Simulation summary

orthorhombic NaHSe [Ama2] was studied in GGA-PBEsol (remark: without LO-TO splitting), where its highest Γ-point phonon frequency equals 2289 cm-1.